First-principles data

According to r2SCAN meta-GGA, a substitutional arsenic impurity at the sulfur site (site 2 of 6) in trigonal Mo3SnS6Se2 (space group No. 156) (1 out of 18) (remark: doubtful: it includes the strain energy of another functional's geometry) has a substitution energy of 1.7 eV.
According to r2SCAN meta-GGA, a substitutional platinum impurity at the rhodium site in cubic RhBiSe (space group No. 198) (1 out of 8) has a calculated widest gap near the Fermi level of 0.323 eV and a calculated gap between filled and empty levels of 0.000 eV.
At the sX-LDA level, a (101)-oriented surface of tetragonal Rb2OsO4 (space group No. 121) (15.2 Å slab) shows a calculated band gap of 1.9 eV.
At the r²SCAN+D3(BJ) level, CuAsF5 (space group C2/c) (remark: not the ground state; doubtful) shows a mean electron mass of 2.91 electron masses.
At the HSE06 hybrid DFT level, a neutral strontium vacancy (12-fold site) in rhombohedral BaSr8As6 (space group No. 148) (vs. pure elements, 30 atoms/cell) (remark: doubtful: it includes the strain energy of another functional's geometry) shows a defect formation energy of 3.2 eV.
According to GGA-PBEsol, CaMnRuGe2 (space group I-4m2) has a density of states within about 0.2 eV of the Fermi level of 0.479 states/eV per atom, a spin polarisation near the Fermi level of -8.08 %, a shear modulus (Hill average) of 51.18 GPa, a Young's modulus (Hill average) of 132.2 GPa, an elastic constant C11 of 154.5 GPa and an elastic constant C12 of 82.90 GPa.
According to r2SCAN meta-GGA, a (110)-oriented surface of tetragonal Hf2NbAg (space group No. 123) (9.5 Å slab) has a work function of 4.2 eV.
According to HSE06 hybrid DFT, a (100)-oriented surface of tetragonal CaMgSb (space group No. 139) (6.6 Å slab) has a calculated band gap of 0.0 eV.
At the GGA-PBEsol level, a (110)-oriented surface of tetragonal Zr2NbAg (space group No. 123) (4.8 Å slab) shows a surface energy of 1.7 J/m².
At the GGA-PBEsol level, a neutral selenium vacancy (site 2 of 6) in a sheet of ordered PtS0.5Se1.5 (vs. pure elements, 36 atoms/cell) shows a defect formation energy of 1.9 eV.
According to HISS, a (010)-oriented surface of orthorhombic Fe3Al2 (space group No. 43) (6.1 Å slab) has a calculated band gap of 0.0 eV.
According to GGA-PBEsol, a (101) film of CaCu4Zn2 (thickness ≈ 8 Å, indices referred to the ordered cell, Mn substituted for the outermost Cu) has a work function of 4.2 eV.
According to PET-OMAD-S+D3(BJ) (machine-learned potential), cubic BaCuAs (space group No. 198) has a bulk modulus of 53 GPa.
At the DFT-LDA level, a neutral manganese vacancy (site 1 of 2) in triclinic MgMn2P2O8F2 (space group No. 2) (30-atom host supercell) shows a calculated widest gap near the Fermi level of 0.456 eV and a calculated gap between filled and empty levels of 0.456 eV.
According to WC, a (10-10)-oriented surface of hexagonal Sc3Ru3Ge2Si (space group No. 189) (17.9 Å slab) (remark: doubtful: it includes the strain energy of another functional's geometry) has a surface energy of 2.2 J/m².
According to r2SCAN meta-GGA, Ag3Cu (space group R-3m) has a density of states within about 0.2 eV of the Fermi level of 0.263 states/eV per atom.
According to MACE-MPA-0 (machine-learned potential), NiCu2Al2 (space group Cm) (remark: without LO-TO splitting) has a top optical phonon of 354 cm⁻¹.
At the r2SCAN meta-GGA level, a (110)-oriented surface of orthorhombic ordered CdSe0.5Te0.5 (space group No. 31) (8.0 Å slab) shows a calculated smallest direct gap of 1.308 eV.
According to HSE06 hybrid DFT, Sn substituting for Al in SrAl2S4 (space group Cccm) (1 in 12) has a calculated widest gap near the Fermi level of 2.075 eV, a calculated gap between filled and empty levels of 0.889 eV, a net spin moment of the cell of 1 μB and a largest spin moment on one atom of 0.198 μB.
At the HSE06 hybrid DFT level, a (100) film of SrTiN2 (about 10 Å thick) shows a calculated smallest direct gap of 2.434 eV.
According to r²SCAN+SOC, a (100)-oriented surface of tetragonal Au2Zn2In (space group No. 127) (3.9 Å slab) has a calculated band gap of 0.0 eV.
At the SevenNet-l3i5+D3(BJ) (machine-learned potential) level, trigonal Rb2LiRhBr6 (space group No. 164) (remark: without LO-TO splitting) shows a top optical phonon of 308 cm⁻¹.
At the GGA-PBEsol level, a (100)-oriented surface of tetragonal Ta4Ir (space group No. 87) (7.1 Å slab) shows a surface energy of 3.0 J/m².
According to r²SCAN+SOC, a substitutional indium impurity at the zinc site (8-fold site) in monoclinic Ir2AuZn3 (space group No. 12) (1 out of 12) (remark: doubtful: it includes the strain energy of another functional's geometry) has a substitution energy of 0.7 eV.